{"formula": "BaTiO3", "sg": "No. 148", "xc": "hybrid DFT (HSE06)", "theoretical energy gap [eV]": 5.27, "experiment": "BaTiO3 (tetragonal, P4mm): band gap 3.2 eV"}
{"formula": "Fe2CoPtNi2", "sg": "No. 99", "case": "(110) plane strained biaxially by -0.8%", "xc": "HISS", "remark": "doubtful: it relaxed to a cell whose proportions differ from the given one's by over 8%", "near-Fermi-level density of states (DOS, window half-width ≈ 0.2 eV) [states/eV per atom]": 0.264, "near-EF spin polarization [%]": -18.78, "max. atomic spin moment ms [μB]": 3.443, "strain-induced change in total energy [meV atom⁻¹]": -37.37, "avg. in-plane stress (+ = tension) [GPa]": 0.826}